First-principles data

Compound  Symmetry  Functional  Real part of the dielectric function at 633 nm  ε″(633 nm)
BaMo<sub>2</sub>H<sub>8</sub>  Cm  r2SCAN  2.3  7.9
ErNiGa<sub>2</sub>  Cmcm  r2SCAN  -3.9  25
Sr<sub>2</sub>LaFe<sub>2</sub>O<sub>7</sub>  I4/mmm  r2SCAN+U  3.4  0.65
Ta4BTe5  C2/m  r2SCAN  7.6  13
ThAu2  P6/mmm  r2SCAN  -8.3  18
PdSbSe  P2<sub>1</sub>3  r2SCAN  2.1  15
CaYBi  I4/mmm  r2SCAN+rVV10  10  5.7
La<sub>5</sub>Ni<sub>6</sub>  Cmmm  r2SCAN  -3.6  26
Ru3Rh  P63/mmc  r2SCAN  -0.01  55
Sc3MgPd4  R-3m  r2SCAN  -4.6  5.2
YPt2GaSi  P4/nmm  r2SCAN  -5.9  10
La<sub>2</sub>Cu<sub>3</sub>Ga<sub>4</sub>Sn  P-4m2  r2SCAN  -0.04  22
Mg<sub>2</sub>Ni<sub>6</sub>C  Fm-3m  r2SCAN  -5.8  13
Y<sub>4</sub>PtAg<sub>3</sub>  P4/mmm  r2SCAN  -3.8  6.0
Au<sub>3</sub>InGe  P2<sub>1</sub>/m  r2SCAN  -17  22
orthorhombic SmPd2Si  Pnma  r2SCAN  -0.20  22